formula & symmetry & system & theory & remark & result \\
\hline
Cu2SnS3 & Cmc21 & (100) surface, 17.0 Å film & AM05 & - & computed smallest direct gap 0.272 eV \\
LiNbO3-type ZnPbO$_3$ & - & - & PBEsol+D3 & - & computed gap between filled and empty levels 0.000 eV \\
orthorhombic ScIrGa intermetallic & Pnma & (001) surface plane, 7.5 Å thick film & r²SCAN & - & work function 3.51 eV \\
NiAs-type ScTe & - & scandium-site manganese (Mn$_{Sc}$), 1/18 substitution & MACE-MPA-0 (machine-learned potential) & - & substitution energy 2.06 eV \\
tetragonal Sc$_5$ZrRh$_4$ intermetallic & P4/mmm & (110) surface plane, 9.0 Å thick film & PET-OMat-S (machine-learned potential) & - & surface energy 1.42 J/m² \\
La3RhAg2In3 & P-62m & - & GGA-PBEsol & - & volume 24.1 Å³ per atom \\
tetragonal hafnium uranium nitride HfUN$_2$ & P4/mmm & - & LDA & - & transverse speed of sound in a polycrystal 3.046 km/s; elastic Debye temperature 437.1 K \\
tetragonal TiAu$_2$ intermetallic & I4/mmm & gold-site silver (Ag$_{Au}$), 1/18 substitution & GGA-PBEsol & - & density of states within about 0.4 eV of the Fermi level 0.689 states/eV per atom; spin polarisation near the Fermi level 19.68 %; net spin moment of the cell 2.678 μB; largest spin moment on one atom 0.257 μB \\
orthorhombic Ca$_2$CdBi$_2$ intermetallic & Cmc2$_1$ & (100) surface plane, 9.5 Å thick film & vdW-DF3-opt1 & doubtful: it includes the strain energy of another functional's geometry & surface energy 0.80 J/m² \\
tetragonal Ca$_3$Cu$_2$ intermetallic & P4/mbm & calcium-site yttrium (Y$_{Ca}$) (6-fold site), 1/18 substitution & PET-OMAD-S (machine-learned potential) & - & substitution energy -0.12 eV \\
monoclinic Ag2 Hg1 S3 Se1 Si1(010) & Cm & 7.9 Å thick film & PET-MAD-S 1.6 (machine-learned potential) & - & surface energy 0.29 J/m² \\
Mg2Pd & I41/amd & neutral Mg vacancy (14-fold site), 48-atom cell, Mg-rich & MS-PBEl & doubtful: it includes the strain energy of another functional's geometry & defect formation energy 1.80 eV \\
tetragonal strontium rhodium cobalt silicide Sr$_2$RhCoSi$_2$ & P-4m2 & silicon-site lead (Pb$_{Si}$), Pb doping level: 25% & TASK & - & density of states within about 0.4 eV of the Fermi level 0.528 states/eV per atom \\
trigonal NiCuIn$_3$ intermetallic & P3m1 & indium-site lead (Pb$_{In}$) (next to 3 Cu, 6 In and 2 Ni), 1/18 substitution & BEEF-vdW & doubtful: it includes the strain energy of another functional's geometry & substitution energy 0.64 eV \\
monoclinic vanadium titanium oxide V$_2$Ti$_2$O$_7$ & C2/m & - & PBEsol+DMFT & - & largest lasting moment of a d shell in the paramagnet 1.945 μB; largest instantaneous moment of a d shell 2.151 μB \\
rhombohedral C1 Ge1 V2 & R3m & - & r²SCAN & - & lattice constant a 2.968 Å; lattice constant c 18.39 Å \\
tetragonal chromium manganese silicide CrMn$_2$Si(110) & P4/mmm & 5.9 Å thick film & GGA-PBEsol & doubtful & net moment 0.34 μB per atom \\
tetragonal iron rhodium germanide FeRh$_2$Ge(100) & I4/mmm & 4.0 Å thick film & PBEsol+SOC & - & computed band gap 0.00 eV \\
C1 Mg1 N2 & - & (11-20) slab, roughly 8 Å in thickness, outermost Mg sites occupied by Cd & GGA-PBEsol & - & ionization potential 5.10 eV \\
WB2 & R-3m & (11-20) surface, 4.5 Å film & GGA-PBEsol & - & work function 5.05 eV \\
monoclinic yttrium scandium oxide Y$_7$ScO$_{12}$ & Pm & - & MACE-MPA-0 (machine-learned potential) & - & volume 13.0 Å³ per atom \\
Nb6WCN6 & Cm & P substituting for N (site 3 of 6), 1 in 12 & r²SCAN & - & substitution energy 2.74 eV \\
orthorhombic vanadium indium boride V$_5$InB$_2$ & Immm & - & GGA-PBEsol & - & transverse speed of sound in a polycrystal 3.235 km/s; elastic Debye temperature 464.7 K \\
cubic Y$_2$NiZn intermetallic & Fm-3m & (110) surface plane, 9.7 Å thick film & r²SCAN & - & work function 3.32 eV \\